DFT results

The (010) surface of Pt5Al (Cmmm) (11.7 Å film) was studied in DFT-PBEsol, where its surface formation energy equals 2.02 J/m^2.
Within r²SCAN+SOC, the HgLi2HF6 (100) surface (#12) (film 11.2 angstroms in thickness) (remark: doubtful: it includes the strain energy of another functional's geometry) is found to have a surface formation energy of 0.27 J/m^2.
the CaH2PbO2Br2 (010) surface (#8) (film 7.8 angstroms in thickness) was studied in DFT-PBEsol, where its surface formation energy equals 0.36 J/m^2.
Within DFT-PBEsol, the (100) surface of NiSe (P42/mnm) (9.6 Å film) is found to have a surface formation energy of 0.47 J/m^2.